Calculated properties

gaseous MnS⁻, septet, anion of: manganese monosulfide by PBE0-D3(BJ)//ωB97X-D3(BJ) (remark: the quintet is spin-contaminated, so the true gap may differ much; a ground state's spin is unsure) → electronic energy of the S = 2 state relative to the S = 3 state 0.28 eV
rupture of the Si–N linkage of Si(OH)3–NH2 (a molecular model of silicon nitride) on reaction with the F⁻ ion in water, 2 further explicit waters, etchant at 1 mol/L, an alternative to the lowest path found, associative path by PBE0-D3(BJ)/SMD//B3LYP-D4 (remark: this method missed its lab check; ωB97M-V's Si-N barriers are far below those from measured etch rates) → Gibbs free energy of activation ΔG‡ at 25 °C for the greatest climb from the reactants or any previously reached minimum 38.4 kJ mol⁻¹
β-trisilicon tetranitride, migration of the As_N–V_N pair, path: the lowest for long-range travel along one line, charge +1 by HSE06 hybrid DFT (remark: not checked against measurements) → migration energy 4.96 eV, activation volume for migration (positive when the barrier increases with pressure) 2.4 Å3, slope of migration energy vs. tensile biaxial strain in the (001) plane -59 meV/%, lowest (signed) strain coefficient of the migration energy among orientations, under uniaxial tension along [100] -161 meV/%, max. dE_m/dε over orientations (uniaxial stress ∥ [100], tensile ε > 0) 77 meV/%
monoclinic hafnium dioxide, carbon–hydrogen complex (C_O–H_i), on the O site with 3 Hf neighbours at a mean 2.08 Å, net spin 0 μB at charge +3 and 1 μB at charge +2, in a metastable form at charge +3 by DD-r2SCAN (remark: it has rearranged away from the named sites; one charge is never the lowest (negative U)) → mass-weighted atomic displacement between the relaxed +3 and +2 charge states 5.67 amu^½ Å, maximum ionic displacement between the +3 and +2 charge states 0.77 Å
AlCl3/hydroxylated β-Ga2O3(010) with terminal and bridging OH coverages of 5.8 and 5.8 nm⁻² respectively, coverage 0.73 per nm², reacted: split into AlCl2 (on O) and Cl (on Ga), 1 Al-Cl bond opened by RPBE-D3//r2SCAN+rVV10 (remark: not checked against measurements; counts from the monomer, though the vapour can be largely dimers; other products may be lower) → energy change on reactive adsorption of the gas-phase molecule (negative if exothermic) -2.56 eV
germanium (Ge) in Fd-3m, H interstitial at the (111) ISF, charge +1, relative to its lowest site in the bulk by HSE06 on r2SCAN geometries (VASP) (remark: not checked against measurements) → site energy at 1.6 Å from the fault center with 2 Ge neighbors -0.057 eV
non-crystalline InGaZnO4, Zn atom (bonded to 4 O; 3.13 Å from the defect) at interstitial H (charge -1; as a hydroxyl; nearest metals Ga at 2.4 Å, Ga at 2.4 Å, Zn at 2.6 Å, Zn at 3.1 Å and Zn at 3.1 Å) by r2SCAN meta-GGA (remark: such values missed their lab check; a learned potential made the glass; metals trap two of the electrons, and in HSE06 such forms are almost never as stable as charge +1; includes a lasting rearrangement of the glass) → nuclear quadrupole coupling constant C_Q of ⁶⁷Zn 26.6 MHz, EFG asymmetry parameter η 0.70
dissociative attachment process e + CHFClI → F + CHClI⁻ in the gas phase by r2SCAN-D4//ωB97X-D3(BJ) (remark: not checked against measurements) → thermochemical threshold at 0 K 2.88 eV
m-ZrO2 (space group P21/c) with substitutional Al at 3.12% and Sc at 3.12% of cation sites plus charge-compensating vacancies at 1.56% of O sites, stress-free, one quasi-random Zr30AlScO63 cell by r2SCAN+rVV10 (remark: not checked against measurements) → average ion-clamped dielectric constant ε∞ 4.82
4H-carborundum in P6_3mc, carbon–silicon divacancy (V_C–V_Si), 4H polytype, charge -3, spin 1/2, on the hexagonal site of C and the quasi-cubic site of Si, about Cs symmetry by HSE06 hybrid DFT → total spin-up minus spin-down population of the C atoms 0.26 electrons, total spin-up minus spin-down population of the Si atoms 0.74 electrons
Ba2PdP3 in P2_1/c, r2SCAN structure, axes a < b < c by r2SCAN + Boltzmann transport with a constant mean free path (remark: this method missed its lab check; without dispersion, so weakly bound layers or chains may lie too far apart; a component's sign depends on the scattering that is assumed; the bands' parts of the mean Hall coefficient nearly cancel, so unequal scattering could change even its sign; so anisotropic that a polycrystal's value can lie far from the mean) → ordinary RH at 295 K (low-field limit, directional average, negative if electron-like) 0.335 ×10⁻¹⁰ m³/C
AlN(0001) with 75% of the surface Al atoms bearing NH2 and 25% bearing NH3, reaction N-H* + MoOF4 → N-MoF4(OH)*, 1.00 nm² cell, gas at 10 Pa by transition-state theory on ωB97M-V//r2SCAN+rVV10 (remark: r2SCAN+rVV10 missed its lab check on sticking probabilities; a lower path may exist; includes a surface proton's move; other bonds change too; the polar slab has an unscreened field; the product can fall back, so it assumes a further step that takes 1 s; with estimated vibrations) → log10 of the net rate per site in s⁻¹ at 150 °C, ignoring competing reactions -0.9, log10 of the net rate per site in s⁻¹ at 250 °C, ignoring competing reactions -2.8, log10 of the net rate per site in s⁻¹ at 350 °C, ignoring competing reactions -4.4, log10 of the net rate per site in s⁻¹ at 450 °C, ignoring competing reactions -5.6
Si(111) whose top-layer Si atoms each carry one H, etch step (*Si)2SiCl2 + HCl(g) → (*Si)SiCl3 + *SiH (HCl breaking the Si-Si back bond; once the site has reacted with 1 HCl), 1.15 nm² cell by HSE06-D3(BJ)//r2SCAN+rVV10 (remark: r2SCAN+rVV10 missed its lab check on barriers) → Ea from the adsorbed state 1.88 eV, transition-state energy vs. reactants at infinite separation 1.63 eV, transition-state energy relative to the final state, ETS − EFS 1.99 eV
gas-phase dissociative ionization e⁻ + n-C3F7 → C2F5 + CF2⁺ + 2 e⁻, parent molecule: heptafluoropropyl radical by r2SCAN-D4//ωB97X-D3(BJ) (remark: not checked against measurements) → thermochemical threshold at 0 K 13.44 eV
(100) HfF4 with one additional HfF4 unit, ligand transfer F* + HCl → Cl* + HF, which hands Cl to the added Hf atom (originally bonded to 6 F), 1.52 nm² cell by ωB97M-V//r2SCAN+rVV10 (remark: r2SCAN+rVV10 missed its lab check on barriers) → Ea from the adsorbed state 0.47 eV, transition-state energy vs. reactants at infinite separation -0.04 eV, reverse barrier from the adsorbed products 0.22 eV, largest cumulative energy rise from any state to a later one on the reaction and desorption pathway 0.75 eV
nickel monosilicide (NiSi) in Pnma, freestanding (001) thin film (t = 0.84 nm), 12 atomic layers, both faces Si-terminated and cut 0.59 Å above the next Ni layer, with 5.9 O atoms/nm² adsorbed in an ordered layer on the top face, 300 K, current along [100] by r2SCAN meta-GGA (remark: not checked against measurements) → width-normalised ballistic conductance for a chemical potential shift of -0.2 eV 4.13 G₀/nm, width-normalised ballistic conductance for a chemical potential shift of -0.1 eV 4.47 G₀/nm, width-normalised ballistic conductance for a chemical potential shift of +0.1 eV 5.02 G₀/nm, width-normalised ballistic conductance for a chemical potential shift of +0.2 eV 5.26 G₀/nm